HSE06 on r2SCAN geometries gives substitutional Ta on the Si site at the C core of the vacancy Frank partial in SiC in P6_3mc (4H polytype, b = 1/4[0001], line direction ⟨11-20⟩, fault plane (0001), lowest-energy core found, one defect every 12.3 Å along the line) (remark: the same calculation in r2SCAN missed its lab check in Si) a binding energy to the dislocation (positive if they attract, charge +1) of 1.96 eV and a binding energy to the dislocation (positive if they attract, charge 0) of 2.62 eV.

r²SCAN predicts that vacancy-type Frank partial with interstitial Ti at its core, in Si in Fd-3m (Burgers vector 1/3⟨111⟩, line along ⟨110⟩, fault plane (111), core structure: 5/7 ring, with every atom fourfold, one defect per 15.4 Å of line) (remark: this method missed its lab check; an electronic state is unsure) has a binding energy to the dislocation (positive if they attract, charge +1) of 0.65 eV and a binding energy to the dislocation (positive if they attract, charge 0) of 1.07 eV.

r²SCAN gives Mn on In's site at the In core of the perfect 60° dislocation in InP in F-43m (Burgers vector 1/2⟨110⟩, line along ⟨110⟩, glide plane (111), core structure: glide set, with a 5/7 ring and a single period, one defect per 16.7 Å of line) (remark: this method missed its lab check in Si; includes the potential of a charged line, which depends on the cell) a binding energy to the dislocation (positive if they attract, Fermi level 0.22 eV above the valence band) of 0.50 eV and a binding energy to the dislocation (positive if they attract, Fermi level 0.89 eV above the valence band) of 0.26 eV.

dielectric-dependent r2SCAN hybrid on r2SCAN geometries predicts that substitutional B on the Ga site at the As core of the Lomer edge dislocation in GaAs in F-43m (Burgers vector 1/2⟨110⟩, line along ⟨110⟩, glide plane (001), core structure: 5/7 ring, one defect per 16.0 Å of line) (remark: the same calculation in r2SCAN missed its lab check in Si; the crystal between the cell's cores is strongly sheared) has a binding energy to the dislocation (positive if they attract, charge 0) of 1.00 eV.